Calculated properties

With HSE, we obtain for silicon incorporated on the aluminum sublattice in aluminum nitride (AlN) (ground-state configuration in each charge state) (remark: not checked against measurements) a lowest principal value of the elastic dipole tensor for q = +1, E_F = E_VBM (positive = expansive) of -8.3 eV, an intermediate principal value of the elastic dipole tensor (positive = expansive) for charge state +1, Fermi level at the VBM of -8.3 eV and a P_1 in the +1 charge state for E_F = E_v (elastic dipole principal values ordered P_1 ≥ P_2 ≥ P_3, positive for dilatation of the crystal) of 1.8 eV.
With HSEsol, we obtain for arsenic incorporated on the silicon sublattice complexed with a missing oxygen atom in low quartz (silica) (ground-state configuration in each charge state) (remark: the supercell may bias an open shell's anisotropy; not checked against measurements) a minimum principal component of the elastic dipole tensor for q = 0 (positive = expansive) of -2.6 eV, a P_2 (q = 0), elastic dipole tensor eigenvalue with P_1 ≤ P_2 ≤ P_3 (positive for expansion) of -1.9 eV and a highest principal component of the elastic dipole tensor, P_max (charge state 0, positive for expansion of the host) of 2.6 eV.
Calculations on boron incorporated on the silicon sublattice complexed with phosphorus incorporated on the silicon sublattice in beta-silicon carbide (ground-state configuration in each charge state) with HSE (remark: not checked against measurements) yield a minimum principal component of the elastic dipole tensor for q = 0 (positive = expansive) of -13.4 eV, a P_2 (q = 0), elastic dipole tensor eigenvalue with P_1 ≤ P_2 ≤ P_3 (positive for expansion) of -13.3 eV and a highest principal component of the elastic dipole tensor, P_max (charge state 0, positive for expansion of the host) of -12.8 eV.
Calculations on N on Si's site next to a vacancy of Si in diamond cubic Si [Fd-3m] (in the lowest form on its migration path) with r²SCAN (remark: this method missed its lab check) yield a lowest principal value of the elastic dipole tensor for q = -1, E_F = E_VBM (positive = expansive) of -26.0 eV, an intermediate principal value of the elastic dipole tensor (positive = expansive) for charge state -1, Fermi level at the VBM of -26.0 eV and a P_1 in the -1 charge state for E_F = E_v (elastic dipole principal values ordered P_1 ≥ P_2 ≥ P_3, positive for dilatation of the crystal) of -5.9 eV.
With HSE, we obtain for lithium incorporated on the gallium sublattice in gallium nitride (GaN) (ground-state configuration in each charge state) (remark: not checked against measurements) a lowest principal value of the elastic dipole tensor for q = -1, E_F = E_VBM (positive = expansive) of 2.2 eV, an intermediate principal value of the elastic dipole tensor (positive = expansive) for charge state -1, Fermi level at the VBM of 3.6 eV and a P_1 in the -1 charge state for E_F = E_v (elastic dipole principal values ordered P_1 ≥ P_2 ≥ P_3, positive for dilatation of the crystal) of 3.6 eV.
Calculations on interstitial Pt in InGaZnO4 [P2/m] (with its cations ordered, in the lowest form on its migration path) with r²SCAN (remark: a rival form or path lies close; not checked against measurements) yield a lowest principal value of the elastic dipole tensor for q = +2, E_F = E_VBM (positive = expansive) of 19.6 eV, an intermediate principal value of the elastic dipole tensor (positive = expansive) for charge state +2, Fermi level at the VBM of 25.3 eV and a P_1 in the +2 charge state for E_F = E_v (elastic dipole principal values ordered P_1 ≥ P_2 ≥ P_3, positive for dilatation of the crystal) of 34.1 eV.
Calculations on a nitrogen interstitial in diamond (carbon) (in the lowest-energy configuration along its migration path) with r²SCAN (remark: this method missed its lab check) yield a minimum principal component of the elastic dipole tensor for q = 0 (positive = expansive) of 11.6 eV, a P_2 (q = 0), elastic dipole tensor eigenvalue with P_1 ≤ P_2 ≤ P_3 (positive for expansion) of 13.4 eV and a highest principal component of the elastic dipole tensor, P_max (charge state 0, positive for expansion of the host) of 60.0 eV.
Calculations on Li on Mg's site next to a vacancy of O in MgO [Fm-3m] (in its lowest form at each charge) with HSE (remark: not checked against measurements) yield a lowest principal value of the elastic dipole tensor for q = -1, E_F = E_VBM (positive = expansive) of 2.4 eV, an intermediate principal value of the elastic dipole tensor (positive = expansive) for charge state -1, Fermi level at the VBM of 2.6 eV and a P_1 in the -1 charge state for E_F = E_v (elastic dipole principal values ordered P_1 ≥ P_2 ≥ P_3, positive for dilatation of the crystal) of 2.6 eV.
With r²SCAN, we obtain for titanium incorporated on the silicon sublattice in β-silicon nitride (ground-state configuration in each charge state) (remark: the supercell may bias an open shell's anisotropy; not checked against measurements) a lowest principal value of the elastic dipole tensor for q = -2, E_F = E_VBM (positive = expansive) of 9.1 eV, an intermediate principal value of the elastic dipole tensor (positive = expansive) for charge state -2, Fermi level at the VBM of 22.8 eV and a P_1 in the -2 charge state for E_F = E_v (elastic dipole principal values ordered P_1 ≥ P_2 ≥ P_3, positive for dilatation of the crystal) of 24.2 eV.
Calculations on Zn on Cu's site in Cu2O [Pn-3m] (in its lowest form at each charge) with HSE (remark: the supercell may bias an open shell's anisotropy; not checked against measurements) yield a minimum principal component of the elastic dipole tensor for q = 0 (positive = expansive) of 2.0 eV, a P_2 (q = 0), elastic dipole tensor eigenvalue with P_1 ≤ P_2 ≤ P_3 (positive for expansion) of 2.7 eV and a highest principal component of the elastic dipole tensor, P_max (charge state 0, positive for expansion of the host) of 3.2 eV.
Calculations on interstitial C in hexagonal La2O3 [P-3m1] (in the lowest form on its migration path) with HSE (remark: a rival form or path lies close; not checked against measurements) yield a lowest principal value of the elastic dipole tensor for q = -2, E_F = E_VBM (positive = expansive) of 12.2 eV, an intermediate principal value of the elastic dipole tensor (positive = expansive) for charge state -2, Fermi level at the VBM of 19.8 eV and a P_1 in the -2 charge state for E_F = E_v (elastic dipole principal values ordered P_1 ≥ P_2 ≥ P_3, positive for dilatation of the crystal) of 19.8 eV.
With HSE, we obtain for fluorine incorporated on the oxygen sublattice complexed with nitrogen incorporated on the oxygen sublattice in hafnia (HfO2) [Pca21] (ground-state configuration in each charge state) (remark: not checked against measurements) a minimum principal component of the elastic dipole tensor for q = 0 (positive = expansive) of -1.6 eV, a P_2 (q = 0), elastic dipole tensor eigenvalue with P_1 ≤ P_2 ≤ P_3 (positive for expansion) of 5.2 eV and a highest principal component of the elastic dipole tensor, P_max (charge state 0, positive for expansion of the host) of 6.2 eV.
Calculations on tin incorporated on the hafnium sublattice in zircon-type hafnium silicate (ground-state configuration in each charge state) with HSEsol (remark: the supercell may bias an open shell's anisotropy; not checked against measurements) yield a lowest principal value of the elastic dipole tensor for q = +1, E_F = E_VBM (positive = expansive) of -3.0 eV, an intermediate principal value of the elastic dipole tensor (positive = expansive) for charge state +1, Fermi level at the VBM of -0.6 eV and a P_1 in the +1 charge state for E_F = E_v (elastic dipole principal values ordered P_1 ≥ P_2 ≥ P_3, positive for dilatation of the crystal) of 4.1 eV.
Calculations on a silver interstitial in bixbyite indium(III) oxide (in the lowest-energy configuration along its migration path) with r²SCAN (remark: not checked against measurements) yield a lowest principal value of the elastic dipole tensor for q = +1, E_F = E_VBM (positive = expansive) of 13.5 eV, an intermediate principal value of the elastic dipole tensor (positive = expansive) for charge state +1, Fermi level at the VBM of 17.1 eV and a P_1 in the +1 charge state for E_F = E_v (elastic dipole principal values ordered P_1 ≥ P_2 ≥ P_3, positive for dilatation of the crystal) of 17.1 eV.
Calculations on a manganese interstitial in germanium (Ge) (ground-state configuration in each charge state) with r²SCAN yield a lowest principal value of the elastic dipole tensor for q = +1, E_F = E_VBM (positive = expansive) of 4.0 eV, an intermediate principal value of the elastic dipole tensor (positive = expansive) for charge state +1, Fermi level at the VBM of 6.7 eV and a P_1 in the +1 charge state for E_F = E_v (elastic dipole principal values ordered P_1 ≥ P_2 ≥ P_3, positive for dilatation of the crystal) of 6.7 eV.
Calculations on C on As's site next to a vacancy of As in zinc-blende GaAs [F-43m] (in its lowest form at each charge) with r²SCAN (remark: the pair may not be bound) yield a lowest principal value of the elastic dipole tensor for q = -2, E_F = E_VBM (positive = expansive) of -27.7 eV, an intermediate principal value of the elastic dipole tensor (positive = expansive) for charge state -2, Fermi level at the VBM of -25.9 eV and a P_1 in the -2 charge state for E_F = E_v (elastic dipole principal values ordered P_1 ≥ P_2 ≥ P_3, positive for dilatation of the crystal) of -12.4 eV.